DFT results

transition-state theory on HSE06-D3(BJ)//r2SCAN+rVV10 run on amorphous SiO2 with 4.1 OH per nm², (1,3-cyclohexadiene)(p-cymene)ruthenium adsorbed, 1.45 nm² cell, gas at 10 Pa (remark: not checked against measurements; one patch of a glass that a learned potential made; the slab has a lower form) finished: log10(equilibrium coverage) of the molecularly adsorbed species at 250 °C, as a fraction of sites and with reactions neglected = -3.0
r2SCAN ΔSCF on r2SCAN+rVV10 geometries run on hydroxylated m-HfO2(-111) slab with 2.3 singly coordinated and 2.3 bridge-bonded OH groups per nm² of surface, surface O atom (bonded to Hf, and to Hf of the adsorbate; accepting an H bond from O; level with the adsorbate-free surface's top heavy atom) beside the adsorbed product of the step O-Hf(NMe2)3* + H2O → O-Hf(NMe2)2(OH)* + HNMe2 (earlier: Hf(NMe2)4 binds at O-H and loses NMe2 as HNMe2), adsorbed at an areal density of 0.76/nm² (remark: its lab check passed, but had no case like this; the product may have lower forms) finished: O 1s XPS peak position on a binding-energy scale zeroed at the adsorbate-free surface's vacuum level and calibrated with one measured line = 534.96 eV, ΔBE(O 1s) vs. the substrate peak = -0.25 eV, initial-state contribution to the substrate-referenced oxygen 1s binding-energy shift = -0.35 eV, screening component of the substrate-referenced oxygen 1s binding-energy shift = 0.10 eV
r2SCAN+rVV10 run on a shorted capacitor of wurtzite GaN (0001) between O-ended IrO2(101) electrodes, 8 cation planes thick, rutile IrO2 strained to fit the film, single domain (remark: not checked against measurements; the electrode is strained by up to 5.6%; an interface reacted) finished: out-of-plane polarization ratio P_mid-film/P_bulk = 101 %
rev-vdW-DF2 run on the reaction SiH3SiH2SiH2* → SiH2SiH2* + SiH3* on Ni-terminated δ-Ni2Si(100) (axes b < a < c) (remark: an earlier saddle may be higher) finished: TS bond distance of the cleaving Si–Si bond = 3.46 angstrom, transition-state imaginary-mode wavenumber with immobile slab atoms, sign dropped = 438 cm⁻¹, net Bader charge on the adsorbate in the activated complex = 0.29 e, E_ZPE(TS) − E_ZPE(IS) = -0.03 eV